Computed values

| crystal | symmetry | case | functional | remark | Zr-91 spin-dipolar hyperfine constant A_dip (A∥ = A_iso + 2A_dip) [MHz] |
|---|---|---|---|---|---|
| monoclinic ZrO2 | P21/c, No. 14 | oxygen–zirconium divacancy, charge -1, spin 1/2, on the O site with 3 Zr at a mean 2.09 Å, about C1 symmetry, nucleus: Zr with 7 O at 2.06 to 2.26 Å, 2.22 Å from the atom with the most spin | r2SCAN on HSE06 geometries | this charge is never the stable one; the isotropic part lacks core polarization; in a test radical the isotropic part was over 25% off the all-electron value | 0.28 |